First-principles data

When adsorbed HI on the Mo–Si-terminated t-MoSi2(110) surface (t = tetragonal) is calculated with optB88-vdW//rev-vdW-DF2 (remark: the same calculation in rev-vdW-DF2 missed its lab check), the binding energy to the surface (negative if bound) is -0.81 eV.

When Ru(dmpd)2 adsorbed on Ru(0001) precovered with 0.6 dmpd per nm² (1.59 nm² cell, dmpd: 2,4-dimethylpentadienyl) is calculated with RPBE//rev-vdW-DF2 (remark: the same calculation in rev-vdW-DF2 missed its lab check on clean surfaces), the binding energy to the surface (negative if bound) is 1.42 eV and the adsorption energy difference from the bare surface (positive if weaker) is 0.47 eV.

When NO on NH2/H-terminated Si(100)-(2×1), one of each per dimer, with the NH2 groups all on one side of the dimer row (0.85 intact molecules per nm²) is calculated with HSE06-D3//r2SCAN+rVV10 (remark: not checked against measurements; at best metastable, as a reacted form is lower in r2SCAN+rVV10), the ΔE_ads (negative means binding) is -0.15 eV.

When SiH3Cl on the Si-terminated tetragonal WSi2(112) surface at an initial F coverage of 16.9 atoms/nm² (A = 1.24 nm²) is calculated with rev-vdW-DF2 (remark: this method missed its lab check on clean surfaces; the surface itself rearranges; the layer has a lower arrangement that the search missed; may include a further rebuilding of the surface), the binding energy to the surface (negative if bound) is -0.27 eV and the adsorption energy difference from the bare surface (positive if weaker) is 0.07 eV.

We ran r2SCAN+rVV10//rev-vdW-DF2 on Si3H8 adsorbed on Si-terminated NiSi2(111) precovered with 15.6 Ni per nm² (A = 1.15 nm²) (remark: the same calculation in rev-vdW-DF2 missed its lab check on clean surfaces; an adsorbate has partly split; it may split as it lands) and found that its binding energy to the surface (negative if bound) is -3.91 eV.

When MoI4 adsorbed on the Si-terminated (110) face of Mo3Si after preadsorption of 3.7 N(CH3)2 species per nm² (A = 1.35 nm²) is calculated with rev-vdW-DF2 (remark: this method missed its lab check on clean surfaces; the layer rearranges into a higher form than its reference, and a lower one may exist; the search may have missed a lower arrangement of the layer), the binding energy to the surface (negative if bound) is -1.76 eV.

When N2O adsorbed on aminated monoclinic HfO2(001), with 3.8 bridging NH2 and 3.8 bridging OH per nm² (coverage 0.95 per nm², intact) is calculated with RPBE-D3//r2SCAN+rVV10 (remark: not checked against measurements; the surface is metastable, as it has a lower form), the ΔE_ads (negative means binding) is -0.22 eV.

We ran RPBE//rev-vdW-DF2 on Cl-precovered Mo(110) (5.3 Cl per nm²) with adsorbed N2H4 (A = 1.12 nm²) (remark: the same calculation in rev-vdW-DF2 missed its lab check on clean surfaces) and found that its binding energy to the surface (negative if bound) is -0.49 eV and its adsorption energy difference from the bare surface (positive if weaker) is 0.42 eV.

When GaMe3 adsorbed on AlN(10-10), with one NH2 on each top Al and one H on each top N (1.08 intact molecules per nm²) is calculated with rev-vdW-DF2//r2SCAN+rVV10 (remark: not checked against measurements), the ΔE_ads (negative means binding) is -0.84 eV.

We ran optB88-vdW//rev-vdW-DF2 on CH3 adsorbed on Ir(111) precovered with 2.9 PF3 per nm² (1.03 nm² cell) (remark: the same calculation in rev-vdW-DF2 missed its lab check on clean surfaces) and found that its binding energy to the surface (negative if bound) is -2.27 eV and its adsorption energy difference from the bare surface (positive if weaker) is -0.08 eV.

When octafluorocyclobutane adsorbed on bare Al(111) (0.91 intact molecules per nm²) is calculated with rev-vdW-DF2 (remark: the same calculation in r2SCAN+rVV10 missed its lab check), the ΔE_ads (negative means binding) is -0.26 eV.

When BF3 on GaN(0001) where each top Ga atom carries either OH (three in four) or H2O (one in four) (0.95 intact molecules per nm²) is calculated with r2SCAN+rVV10 (remark: not checked against measurements; the slab has an unscreened polarization field; the surface is metastable, as it has a lower form), the ΔE_ads (negative means binding) is -1.48 eV.

We ran rev-vdW-DF2//r2SCAN+rVV10 on TaCl5 adsorbed on bare rutile TiO2(110) (coverage 0.87 per nm², intact) (remark: not checked against measurements; depends on the slab's thickness; at best metastable, as a reacted form is lower in r2SCAN+rVV10) and found that its ΔE_ads (negative means binding) is -0.70 eV.

We ran rev-vdW-DF2 on H2O_ad on the RhAl(110) facet terminated by both Al and Rh and already bearing O adatoms at an areal density of 8.9 nm⁻² (A = 1.01 nm²) (remark: this method missed its lab check on clean surfaces; the surface itself rearranges; may include a further rebuilding of the surface) and found that its binding energy to the surface (negative if bound) is -1.24 eV and its adsorption energy difference from the bare surface (positive if weaker) is -0.71 eV.

We ran r2SCAN+rVV10 on SiH2Cl2 on Pt(111) precovered with 0.25 ML O in fcc sites, (2×2) cell (0.94 intact molecules per nm²) (remark: not checked against measurements; at best metastable, as a reacted form is lower in r2SCAN+rVV10) and found that its ΔE_ads (negative means binding) is -0.73 eV.

We ran r2SCAN+rVV10//rev-vdW-DF2 on Al(N(CH3)2)3 adsorbed on Al-terminated D023-ZrAl3(110) (remark: the same calculation in rev-vdW-DF2 missed its lab check) and found that its binding energy to the surface (negative if bound) is -3.07 eV and its formation energy taking Al(s), CH4(g), NH3(g) and H2(g) as the reference states is 2.65 eV.

When Si3H8 adsorbed on Ru/Si-terminated CsCl-type RuSi(110) precovered with 6.2 CO per nm² (A = 0.97 nm²) is calculated with rev-vdW-DF2 (remark: this method missed its lab check on clean surfaces; it may split as it lands), the binding energy to the surface (negative if bound) is -1.20 eV.

We ran rev-vdW-DF2 on Ni(dmap)2 adsorbed on Ni/Si-terminated NiSi(111) precovered with 7.8 Ni per nm² (1.54 nm² cell, dmap: 1-dimethylamino-2-propoxide) (remark: this method missed its lab check on clean surfaces) and found that its binding energy to the surface (negative if bound) is -3.25 eV.

We ran HSE06-D3//r2SCAN+rVV10 on SiH3(NMe2) adsorbed on zinc-blende ZnS(110), with one H2S for each top Zn, a third of them split into SH and H (0.82 intact molecules per nm²) (remark: not checked against measurements; the surface is metastable, as it has a lower form; at best metastable, as a reacted form is lower in r2SCAN+rVV10) and found that its ΔE_ads (negative means binding) is -0.60 eV.

When atomic N adsorbed on fluorinated monoclinic ZrO2(001), with 7.5 bridging F per nm² (0.93/nm² coverage) is calculated with RPBE-D3//r2SCAN+rVV10 (remark: not checked against measurements; a bond of the surface opens), the ΔE_ads (negative means binding) is -1.82 eV and the E_ad referenced to 0.5 N2 is 3.24 eV.

We ran rev-vdW-DF2 on CF2 adsorbed on bare IrO2(110) (coverage 0.83 per nm², intact) (remark: the same calculation in r2SCAN+rVV10 missed its lab check; the thin slab distorts; at best metastable, as a reacted form is lower in r2SCAN+rVV10) and found that its ΔE_ads (negative means binding) is -3.35 eV.

When SiHCl3(ads) on Rh(100) is calculated with rev-vdW-DF2 (remark: this method missed its lab check; some starts fell apart, so it may be short-lived), the binding energy to the surface (negative if bound) is -0.62 eV and the formation energy w.r.t. HCl(g) + SiH4(g) + H2(g) is -3.04 eV.

We ran optB88-vdW//rev-vdW-DF2 on adsorbed AlH(CH3)Cl on Al-terminated NiAl(100) (remark: the same calculation in rev-vdW-DF2 missed its lab check) and found that its binding energy to the surface (negative if bound) is -2.56 eV and its formation energy taking Al(s), CH4(g), HCl(g) and H2(g) as the reference states is -2.80 eV.

When ZnEt2 adsorbed on fluorinated α-Al2O3(1-102), with 8.2 terminal F and 8.2 bridging F per nm² (coverage 0.82 per nm², intact) is calculated with HSE06-D3//r2SCAN+rVV10 (remark: not checked against measurements; the surface is metastable, as it has a lower form; at best metastable, as a reacted form is lower in r2SCAN+rVV10), the ΔE_ads (negative means binding) is -0.50 eV.

We ran r2SCAN+rVV10//rev-vdW-DF2 on SiH3N(CH3)2 adsorbed on Si-terminated CoSi2(111) precovered with 5.4 Co per nm² (A = 1.12 nm²) (remark: the same calculation in rev-vdW-DF2 missed its lab check on clean surfaces; may include the slab's own magnetism; an adsorbed state may be short-lived; it may split as it lands) and found that its binding energy to the surface (negative if bound) is -3.08 eV.

When W(CO)6 adsorbed on bare β-Si3N4(0001) (coverage 0.67 per nm², intact) is calculated with RPBE-D3//r2SCAN+rVV10 (remark: not checked against measurements; the surface is metastable, as it has a lower form), the ΔE_ads (negative means binding) is -3.81 eV.

We ran r2SCAN+rVV10 on Hf(NEtMe)4 adsorbed on bare In0.5Ga0.5As(110) (coverage 0.51 per nm², intact) (remark: this method missed its lab check; the alloy is an ordered stand-in) and found that its ΔE_ads (negative means binding) is -1.84 eV.

We ran HSE06-D3//r2SCAN+rVV10 on MoO2Cl2 on the fluorinated (111) surface of bixbyite Y2O3 carrying 9.3 F atoms per nm² (0.52 intact molecules per nm²) (remark: not checked against measurements; one of several forms of this termination) and found that its ΔE_ads (negative means binding) is -2.25 eV.

We ran r2SCAN+rVV10//rev-vdW-DF2 on SiH3N(CH3)2 adsorbed on Si-terminated PtSi(011) (axes b < a < c) precovered with 3.8 CH2CHCH2 per nm² (A = 1.58 nm²) (remark: the same calculation in rev-vdW-DF2 missed its lab check on clean surfaces) and found that its binding energy to the surface (negative if bound) is -0.46 eV.

When TaCl5 adsorbed on the hydroxylated (0001) surface of wurtzite ZnO with 5.6 bridging OH per nm² (0.92 intact molecules per nm²) is calculated with ωB97M-V//r2SCAN+rVV10 (remark: not checked against measurements; the slab has an unscreened polarization field; at best metastable, as a reacted form is lower in r2SCAN+rVV10; a bond of the surface opens), the ΔE_ads (negative means binding) is -4.27 eV.

We ran rev-vdW-DF2 on SiCl4* on Si-terminated C54-TiSi2(111) with 8.8 preadsorbed CH3* per nm² (A = 1.36 nm²) (remark: this method missed its lab check on clean surfaces; the surface itself rearranges; may include a further rebuilding of the surface) and found that its binding energy to the surface (negative if bound) is -0.35 eV and its adsorption energy difference from the bare surface (positive if weaker) is 0.04 eV.

When CH4 on fluorine-treated MgO(111), bridging F density 13.1 nm⁻² (1.09 intact molecules per nm²) is calculated with rev-vdW-DF2//r2SCAN+rVV10 (remark: not checked against measurements), the ΔE_ads (negative means binding) is -0.09 eV.